O diffusion along the Σ7 (0001) twist grain boundary in hcp Ru by r²SCAN (remark: this method missed its lab check) → ΔE_seg (reference: most stable solute site in bulk Ru, negative = segregation favored) -1.23 eV